First-principles data

At the r2SCAN level, Al_Ga+H near the a-SiO2/a-InGaZnO4 interface (model 2) (a-InGaZnO4 side of interface 1, d = 2.3 Å) (remark: one site in one model; not checked against measurements) shows a binding energy (positive if bound) relative to a free H atom (Fermi level at the VBM of amorphous InGaZnO4) of 4.58 eV, a binding energy (positive if bound) relative to a free H atom (Fermi level at mid-gap of amorphous InGaZnO4) of 3.83 eV and a binding energy (positive if bound) relative to a free H atom (Fermi level at the CBM of amorphous InGaZnO4) of 3.07 eV.

According to HSE06, N replacing O, plus added H, near the interface of an amorphous Al2O3 layer on amorphous InGaZnO4 (a-InGaZnO4 side of interface 1, d = 2.5 Å) (remark: one site in one model; includes a wider rearrangement of the stack; not checked against measurements) has a binding energy (positive if bound) relative to a free H atom (charge +1 before and after) of 3.43 eV.

According to r2SCAN, an O vacancy with added H near the interface of amorphous HfO2 on amorphous InGa3Zn2O8 (5.8 Å into the amorphous HfO2 from interface 1) (remark: one site in one model; a lower structure may be missing; the passivant doesn't stay bonded at the defect; not checked against measurements) has a binding energy (positive if bound) relative to a free H atom (Fermi level at the VBM of amorphous InGa3Zn2O8) of 4.85 eV, a binding energy (positive if bound) relative to a free H atom (Fermi level at mid-gap of amorphous InGa3Zn2O8) of 3.99 eV and a binding energy (positive if bound) relative to a free H atom (Fermi level at the CBM of amorphous InGa3Zn2O8) of 3.14 eV.

According to HSE06, O vacancy with added H near the amorphous Al2O3/amorphous InGaZn4O7 interface (a-InGaZn4O7 side of interface 2, d = 0.2 Å) (remark: one site in one model; the passivant doesn't stay bonded at the defect; includes a wider rearrangement of the stack; not checked against measurements) has a binding energy (positive if bound) relative to a free H atom (charge +1 before and after) of 3.40 eV and a binding energy (positive if bound) relative to a free H atom (Fermi level at the CBM of amorphous InGaZn4O7) of 3.03 eV.

At the HSE06 level, O vacancy with added H near the amorphous HfO2/amorphous InGaZn4O7 interface (a-HfO2 side of interface 1, d = 0.2 Å) (remark: one site in one model; the defect moves or rebonds away from this site; a lower structure may be missing; the passivant doesn't stay bonded at the defect; includes a wider rearrangement of the stack; not checked against measurements) shows a binding energy (positive if bound) relative to a free H atom (Fermi level at the VBM of amorphous InGaZn4O7) of 5.02 eV, a binding energy (positive if bound) relative to a free H atom (Fermi level at mid-gap of amorphous InGaZn4O7) of 3.79 eV and a binding energy (positive if bound) relative to a free H atom (Fermi level at the CBM of amorphous InGaZn4O7) of 2.55 eV.